We ran rev-vdW-DF2 on CH3 on the (10-15) surface of ruthenium precovered with 8.9 CO species per nm² (in-plane cell area 1.35 nm²) (remark: the layer rearranges into a higher form than its reference, and a lower one may exist; the search may have missed a lower arrangement of the layer) and found that its q_ads (Bader) is -0.15 e, its adsorption-induced work function change is -0.34 eV and its wavenumber of the stiffest harmonic adsorbate mode is 3040 cm-1.

We ran BEEF-vdW on rev-vdW-DF2 geometries on an ordered monolayer of the carboxylic acid C7H5F9O2 (R-COOH → RCOO* + ½ H2, R = 1H,1H,2H,2H-perfluorohexyl) on adsorbate-free Au(111) surface (2.75 × 10¹⁴ molecules/cm², 1 per cell) (remark: this kind of calculation missed its lab check; such changes were mostly too negative; without the herringbone reconstruction) and found that its Φ_coated − Φ_uncoated is 0.28 eV.